First-principles data

Compound; Space group; Case; Method; Remark; Average electron effective mass [mₑ]
GeO5Sc2; C2/c; uniaxial strain ∥ [010]: -2%; DFT-r2SCAN; -; 1.08
Al3GaP2Sb2; Amm2; -; DFT-PBEsol; -; 0.13
Ge2O8SiSn; Cmmm; uniaxial strain ∥ [010]: +0.8%; mBJ; -; 0.32
rhombohedral AlBiO3; -; -; r2SCAN+rVV10; -; 0.37
AsP3Si2Zn2; C2; -; PBEsol+D3; doubtful; 0.34
CsPbBr3; P4/mbm; +2.4% biaxial strain in the (001) plane, other dimensions held; DFT-HSE06; -; 0.24
C2H4N2Te2; P2_1/c; -; rVV10; -; 1.17
K2LaNb5O15; P4/mbm; -2.4% biaxial strain in the (001) plane; BEEF-vdW; -; 0.71
C8H8BrNSe2; P2_1; at 2 gigapascals; HISS; -; 1.95
ordered ZrS0.8Se1.2; C2/m; -; r2SCAN+D3(BJ); doubtful; 0.59
Al7NP6; R3m; -; DFT-r2SCAN; -; 0.35
C12H14N4O2; P21/c; at 6 GPa; r2SCAN+D3(BJ); -; 1.81